Calculated properties

- a-InGaZnO (In:Ga:Zn = 3:2:1), O atom (bonded to 1 In, 1 Ga and 1 Zn; to 2 Ga and 1 Zn without the defect; 2.89 Å from the defect) at an O vacancy with one H 2.3 Å away (charge -1; as H on metal; the missing O was bonded to 2 In and 2 Ga; the metals nearest to the vacant site are In at 1.8 Å, Ga at 2.2 Å, In at 2.4 Å, Ga at 2.4 Å and In at 2.8 Å): r²SCAN (remark: not checked against measurements; a learned potential made the glass; metals trap two of the electrons, and in HSE06 such forms are almost never as stable as charge +1; without the cell's charged background, about 0.2 eV higher per unit of positive charge; with the core hole its sign may differ) initial-state O 1s core-level binding energy shift relative to the O average in the defect-free film -0.14 eV, O 1s binding energy shift in the initial-state approximation, relative to the same atom without the defect 0.23 eV
- reaction Ru(cod)(CO)3* → Ru(cyclo[CCH2CH2CHCHCH2CH2CH])(CO)3* + H* on Ru(0001) precovered with 7.5 O per nm², 1.59 nm² cell, cod: 1,5-cyclooctadiene: harmonic transition-state theory on optB88-vdW//rev-vdW-DF2 (remark: the same calculation in rev-vdW-DF2 missed its lab check on clean surfaces' barriers; a ligand is bound by another atom than usual; may be too fast, as any rise to the separated fragments isn't counted) base-10 logarithm of the forward reaction rate constant in s⁻¹ at 200 °C 5.3, base-10 logarithm of the forward reaction rate constant in s⁻¹ at 300 °C 6.5, base-10 logarithm of the forward reaction rate constant in s⁻¹ at 400 °C 7.5
- gas-phase protolysis Cu(acac)2 + H2O2 → Cu(acac)(OOH) + Hacac, Hacac: acetylacetone (enol), acac: acetylacetonate: ωB97X-D3(BJ) ΔS of reaction at 1 bar and 298 K 34.4 J/(mol K), zero-point energy correction to the reaction enthalpy 1.4 kJ mol⁻¹
- rock-salt magnesium oxide, Fe replacing Mg, charge +1, spin 5/2, about Oh symmetry, nucleus: Fe with 6 O at 2.05 Å, part of the defect and with the most spin: PBEsol on HSE06 geometries (remark: transition-metal guests' couplings missed their lab check; the orbital term is left out, and may be large) ⁵⁷Fe Fermi contact coupling -16.6 MHz, anisotropic ⁵⁷Fe hyperfine coupling constant b (A∥ = a + 2b) 0.00 MHz
- H-saturated Si0.5Ge0.5(100)-(2×1) with one H per dimerized surface atom, band of the Ge-H stretch of GeH bonded to three Si (one mode per cell) at the reacting site after the step Si-H* + Hf(NEtMe)4 → Si-Hf(NEtMe)3* + HNEtMe, lateral cell size 1.2 nm²: r2SCAN+rVV10 (remark: not checked against measurements; one random arrangement of the alloy; the product may have lower forms) IR intensity per cell with the field normal to the surface 18 km/mol
- SiH3Cl* dissociation to SiH3* + Cl* on the (112) face of Si-terminated tetragonal WSi2 carrying 4.0 N(CH3)2 per nm², simulation cell of 1.24 nm² in the surface plane: rev-vdW-DF2 (remark: the barrier may be too high, as the path starts above the reactants' lowest state) transition-state Si–Cl bond length for the bond being broken 2.34 Å, abs(ν_imag) at the TS, rigid slab 178 1/cm, net Bader charge on the adsorbate in the activated complex -0.28 e, ΔZPE‡ (forward) -0.02 eV
- sapphire (alumina), Pt replacing Al, -3 charge state, Pt relaxed off-center, excluding scattering by free carriers, orientationally averaged: r2SCAN + T-matrix and Boltzmann transport (remark: this method missed its lab check on dopants that give free carriers; the defect's scattering is probably a little low; may not be converged in the phonon mesh) defect concentration at which κ_latt(300 K) is 10% below its defect-free value 6.9e+18 per cm³, defect concentration at which κ_latt(300 K) is 50% below its defect-free value 1e+20 per cm³
- Mo on the Ru site at the Σ3 (111)[1-10] symmetric tilt grain boundary of CsCl-type RuAl, 1.62 solutes per nm² of boundary: PBEsol + Landauer transport (remark: the same calculation in r2SCAN missed its lab check on pure metals' clean boundaries; may not be converged) ΔRA relative to the clean boundary 0.11 fΩ m², Sharvin-corrected specific resistance 1.61 fΩ m², 1 − T̄ (T̄ = mean electron transmission probability) 69.1 %, areal Landauer conductance 0.4289 ×10¹⁵ S/m²
- Cl on O's site in amorphous In-Ga-Zn oxide (In:Ga:Zn = 1:3:6), at an O site originally bonded to Ga at 1.82 Å, Ga at 1.83 Å, Zn at 1.98 Å: HSE06 (relaxed in HSE06) (remark: a learned potential made the glass; not checked against measurements; one site in one model; includes a lasting rearrangement of the glass) incorporation energy of ½Cl2 into the O vacancy (initial charge 0, final charge +1, Fermi energy at the CBM, negative if exothermic) -0.78 eV, incorporation energy of ½Cl2 into the O vacancy (initial charge +2, final charge +1, Fermi energy at the CBM, negative if exothermic) -2.21 eV
- thermal ALD of TiSi2 on Si/Ti-terminated C54-TiSi2(131) (axes a < b < c) from Ti(N(CH3)2)4, then SiHCl3, then H2, doses: 10 Pa for 2 s then 100 Pa for 10 s then 100 Pa for 10 s, with 5 s purges: a mean-field microkinetic model on r2SCAN+rVV10//rev-vdW-DF2 (worse than guessing on published processes) (remark: this model missed its lab check; the model has no sink for the precursor's carbon, so any that stays limits growth; some by-products' volatility is assumed; saturation is unsure, as dense layers rebuild the surface; no growth of TiSi2, with solid TiN favoured; that may be false, as this functional puts deposition too far uphill) net GPC (Si, 100 °C) 0.00 atoms/nm², net GPC (Ti, 100 °C) 0.00 atoms/nm²
- hydroxylated monoclinic HfO2(-111) slab carrying 2.3 bridging and 2.3 terminal OH groups per square nanometer, band of the Mo-C stretch of C bonded to Mo and O (the higher in wavenumber of 2 such; one mode per cell) at the reacting site after the step Mo(CO)6 → Mo(CO)5* + CO, lateral cell size 1.3 nm²: GGA-PBEsol (remark: not checked against measurements; the product may have lower forms) IR intensity per cell with the field normal to the surface 2.1 km/mol
- sphalerite-type cadmium telluride, As replacing Cd: DD-RSH-CAM (remark: a lower state may be missing) ZPL (h⁺ capture at q = 0) 1.43 eV, structural relaxation energy after a defect of charge 0 captures a hole 0.80 eV, mean phonon energy E_ph for capture of a hole by the 0 charge state 11 meV, lower-bound estimate of the Huang–Rhys parameter S for hole trapping in charge state 0 70.6, ΔE_b (classical, nonradiative hole capture, q = 0) 0.12 eV, emission maximum assuming radiative hole capture by a center of charge 0 0.63 eV